Calculated properties

GGA-PBEsol predicts that MoCrC2 [P6_3/mmc] (-3% biaxial strain in the (0001) plane, other dimensions held) has an energy relative to the unstrained structure of 45.53 meV per atom and a mean in-plane stress σ∥ (positive = tensile) of -28.01 GPa.
PET-OMat-S (machine-learned potential) gives ordered W0.5Mo0.5N [P-3m1] (+1.8% shear strain between [0001] and [11-20]) an energy relative to the unstrained structure of 3.013 meV per atom and a shear stress σs of 5.162 GPa.
rigid-ion Morse (force field) gives Sr2MgGe2O7 melilite (-0.5% uniaxial strain along [001]) an energy relative to the unstrained structure of 0.075 meV per atom and a stress along the uniaxial loading direction (positive for tension) of -0.326 GPa.
MACE-MPA-0 (machine-learned potential) predicts that FeCoNi2 [Cm] (+3% biaxial strain in the (001) plane, other dimensions held) has an energy relative to the unstrained structure of 24.86 meV per atom and a mean in-plane stress σ∥ (positive = tensile) of 10.99 GPa.
PET-OMat-S+D3(BJ) (machine-learned potential) gives ordered MoS1.5Te0.5 [P3m1] (+1.5% uniaxial strain along [0001]) an energy relative to the unstrained structure of 0.688 meV per atom and a stress along the uniaxial loading direction (positive for tension) of 0.736 GPa.
MACE-MPA-0 (machine-learned potential) predicts that Fe3C [Pnma] (+1.5% biaxial strain in the (100) plane) has an energy relative to the unstrained structure of 4.912 meV per atom and a mean in-plane stress σ∥ (positive = tensile) of 5.564 GPa.
GGA-PBE predicts that cubic perovskite CsCdF3 [Pm-3m] (+3% biaxial strain in the (111) plane) has an energy relative to the unstrained structure of 8.204 meV per atom and a mean in-plane stress σ∥ (positive = tensile) of 2.295 GPa.
CHGNet 0.3.0 (machine-learned potential) gives stannite-type Cu2CdSnSe4 (+3% biaxial strain in the (001) plane) an energy relative to the unstrained structure of 1.881 meV per atom and a mean in-plane stress σ∥ (positive = tensile) of 0.460 GPa.
GGA-PBE predicts that beta-cristobalite SiO2 [I-42d] (+1.5% biaxial strain in the (001) plane) has an energy relative to the unstrained structure of 0.494 meV per atom and a mean in-plane stress σ∥ (positive = tensile) of 0.623 GPa.
MACE-MPA-0 (machine-learned potential) predicts that MnFeCo2Ni4 [Pmm2] (+2.25% biaxial strain in the (001) plane, other dimensions held) has an energy relative to the unstrained structure of 12.61 meV per atom and a mean in-plane stress σ∥ (positive = tensile) of 7.610 GPa.
GGA-PBE predicts that InGaAs2 [R3m] (-4.5% biaxial strain in the (0001) plane, other dimensions held) has an energy relative to the unstrained structure of 49.09 meV per atom and a mean in-plane stress σ∥ (positive = tensile) of -7.176 GPa.
PET-OMat-S (machine-learned potential) predicts that rock-salt SnSe (-2% biaxial strain in the (001) plane) has an energy relative to the unstrained structure of 9.389 meV per atom and a mean in-plane stress σ∥ (positive = tensile) of -2.872 GPa.
PET-MAD-S 1.6+D3(BJ) (machine-learned potential) predicts that ordered Hf0.75Zr0.25Se2 [P2/m] (+1.5% biaxial strain in the (100) plane) has an energy relative to the unstrained structure of 4.707 meV per atom and a mean in-plane stress σ∥ (positive = tensile) of 1.910 GPa.
PBE+D3(BJ) predicts that NbSSe [P3m1] (+1.6% biaxial strain in the (0001) plane) has an energy relative to the unstrained structure of 6.045 meV per atom and a mean in-plane stress σ∥ (positive = tensile) of 3.360 GPa.
CHGNet 0.3.0 (machine-learned potential) predicts that ordered Ge0.0625Si0.9375 [Amm2] (+1.5% biaxial strain in the (010) plane) has an energy relative to the unstrained structure of 2.762 meV per atom and a mean in-plane stress σ∥ (positive = tensile) of 1.374 GPa.
PET-OMat-S (machine-learned potential) gives CoCuInSb [Pmn2_1] (+2.4% biaxial strain in the (001) plane, other dimensions held) an energy relative to the unstrained structure of 11.77 meV per atom and a mean in-plane stress σ∥ (positive = tensile) of 4.176 GPa.
PET-MAD-S 1.6 (machine-learned potential) gives TaNiAl2 [I-4m2] (+3% uniaxial strain along [110]) an energy relative to the unstrained structure of 11.64 meV per atom and a stress along the uniaxial loading direction (positive for tension) of 8.004 GPa.
GGA-PBEsol predicts that KCdSb [P4/nmm] (-1% biaxial strain in the (001) plane) has an energy relative to the unstrained structure of 1.290 meV per atom and a mean in-plane stress σ∥ (positive = tensile) of -0.579 GPa.
r²SCAN predicts that wurtzite ZnO [P63mc] (+2.4% uniaxial strain along [0001]) has an energy relative to the unstrained structure of 3.216 meV per atom and a stress along the uniaxial loading direction (positive for tension) of 3.768 GPa.
GGA-PBE predicts that PbRe2O6 [R-3m] (-1.2% uniaxial strain along [0001]) (remark: doubtful) has an energy relative to the unstrained structure of 2.587 meV per atom.
MACE-MPA-0 (machine-learned potential) predicts that Sr3Nb2TiO9 [P-3m1] (+1.5% uniaxial strain along [0001]) has an energy relative to the unstrained structure of 1.674 meV per atom and a stress along the uniaxial loading direction (positive for tension) of 2.726 GPa.
rSCAN gives GaTa [Cmmm] (-3% uniaxial strain along [010]) (remark: doubtful) an energy relative to the unstrained structure of 6.810 meV per atom.
PET-MAD-S 1.6 (machine-learned potential) gives WGe2 [I4/mmm] (+3% shear strain between [100] and [001]) an energy relative to the unstrained structure of 5.861 meV per atom and a shear stress σs of 4.209 GPa.
GGA-PBEsol gives ordered Si0.5Ge0.5 [I-4m2] (-2.4% biaxial strain in the (001) plane, other dimensions held) an energy relative to the unstrained structure of 15.92 meV per atom and a mean in-plane stress σ∥ (positive = tensile) of -5.135 GPa.